r²SCAN gives a neutral W interstitial in HfWC (space group P31m) (27-atom cell) a D(E) averaged from about 0.4 eV below to about 0.4 eV above EF of 0.415 states/eV per atom.
r2SCAN-L predicts that Cd substituting for Cu in Ca2CuN2 (space group I4/mmm) (1 in 9) has a D(E) averaged from about 0.4 eV below to about 0.4 eV above EF of 0.582 states/eV per atom.
HSE predicts that a neutral missing magnesium atom in BiMg2O4 (space group I4_1/amd) (28-atom cell) (remark: doubtful: the run may have ended in a false, metastable or unconverged electronic or spin state) has a D(E) averaged from about 0.4 eV below to about 0.4 eV above EF of 0.131 states/eV per atom.
r²SCAN gives Zr substituting for Ta in Ta2Au (space group Fmmm) (5.56% Zr) a D(E) averaged from about 0.4 eV below to about 0.4 eV above EF of 0.635 states/eV per atom.
r2SCAN+SOC gives tungsten substituting for vanadium (site 2 of 2) in InV4C2Sb (space group P-6m2) (1 in 16) a D(E) averaged from about 0.4 eV below to about 0.4 eV above EF of 0.742 states/eV per atom.
GGA-PBEsol predicts that Y3ScSb3Te (space group Amm2) has a D(E) averaged from about 0.4 eV below to about 0.4 eV above EF of 0.306 states/eV per atom and a ΔE_mix vs. Cmmm Sc4Sb3Te and Cmmm Y4Sb3Te of 12.06 meV per atom.
GFN1-xTB (tight binding) predicts that Ag substituting for Nb in Nb3S4 (space group P63/m) (1 in 12) has a D(E) averaged from about 0.4 eV below to about 0.4 eV above EF of 0.897 states/eV per atom.
r²SCAN gives a neutral Ge vacancy (next to 2 C) in Ge2C (space group P21) (24-atom cell) a D(E) averaged from about 0.4 eV below to about 0.4 eV above EF of 0.188 states/eV per atom.
GGA-PBEsol predicts that Au2CuPt2Ba (space group Cccm) has a D(E) averaged from about 0.4 eV below to about 0.4 eV above EF of 0.415 states/eV per atom, a polycrystalline shear modulus in the Voigt-Reuss-Hill approximation of 45.31 GPa, a Young's modulus (Voigt–Reuss–Hill average) of 121.4 GPa, a largest normal-mode wavenumber at the simulation cell's Brillouin-zone center of 210.1 cm⁻¹, a ΔE_mix vs. P6/mmm BaPt2Au3 and P6/mmm BaPt2Cu3 of -11.45 meV per atom and a Poisson's ratio νH in the Hill approximation of 0.339.
GGA-PBEsol gives Ga8NiMg2 (space group P4/mmm) a D(E) averaged from about 0.4 eV below to about 0.4 eV above EF of 0.368 states/eV per atom.
r2SCAN+SOC gives arsenic substituting for nitrogen (site 3 of 4) in GaIn5N4Sb2 (space group Cm) (12.5% As) a D(E) averaged from about 0.4 eV below to about 0.4 eV above EF of 0.122 states/eV per atom.
HSE gives Ni2W (space group P6/mmm) a D(E) averaged from about 0.4 eV below to about 0.4 eV above EF of 0.608 states/eV per atom.
GGA-PBEsol gives IrTa3 (space group Pm-3n) a D(E) averaged from about 0.4 eV below to about 0.4 eV above EF of 0.555 states/eV per atom.
vdW-DF3-opt1 gives lead substituting for silver in GaAg2SrGe (space group I4mm) (1 in 10) a D(E) averaged from about 0.4 eV below to about 0.4 eV above EF of 0.377 states/eV per atom.
MS0 gives a neutral Ba vacancy in Ba2Au2SnAs (space group P-6m2) (24-atom cell) a D(E) averaged from about 0.4 eV below to about 0.4 eV above EF of 0.490 states/eV per atom.
GGA-PBEsol predicts that Pt3CaP (space group Pm) has a D(E) averaged from about 0.4 eV below to about 0.4 eV above EF of 0.443 states/eV per atom.
SOGGA gives a neutral missing phosphorus atom (next to 3 Pt) in PdPtLa2P2 (space group P-6m2) (24-atom cell) a D(E) averaged from about 0.4 eV below to about 0.4 eV above EF of 0.447 states/eV per atom.
r2SCAN+SOC gives a neutral Se vacancy (3-fold site) in Mo6BiSe8 (space group R-3) (30-atom cell) a D(E) averaged from about 0.4 eV below to about 0.4 eV above EF of 0.474 states/eV per atom.
r²SCAN gives TiHf5CN5 (space group Pm) a D(E) averaged from about 0.4 eV below to about 0.4 eV above EF of 0.302 states/eV per atom.
OFR2 gives a neutral selenium self-interstitial in Sc8Se3S4 (space group C2/m) (30-atom cell) a D(E) averaged from about 0.4 eV below to about 0.4 eV above EF of 0.512 states/eV per atom.
GGA-PBEsol predicts that antimony substituting for molybdenum in MoP2 (space group Cmc2_1) (1 in 12) has a D(E) averaged from about 0.4 eV below to about 0.4 eV above EF of 0.257 states/eV per atom.
r²SCAN gives AlZnBaSi2 (space group I-4m2) a D(E) averaged from about 0.4 eV below to about 0.4 eV above EF of 0.348 states/eV per atom.
HISS gives Ti4CN2 (space group P1) a D(E) averaged from about 0.4 eV below to about 0.4 eV above EF of 0.265 states/eV per atom.
optPBE-vdW predicts that lead substituting for tin (next to 4 Sn and 2 Te) in Sn3Te (space group P4/mmm) (1 in 24) has a D(E) averaged from about 0.4 eV below to about 0.4 eV above EF of 0.451 states/eV per atom.